Simulation summary

Hf2Ga2N (hafnium gallium nitride) (P4/nmm) / r2SCAN / volume 18.1 Å^3/atom
Ni2SiS4 (Fd-3m) / r2SCAN / volume 16.4 Å^3/atom
Cr2Mn2Al (R-3m) / r2SCAN / volume 14.1 Å^3/atom
CuTcO3 (copper technetium oxide) (Cc) / r2SCAN+U / volume 10.5 Å^3/atom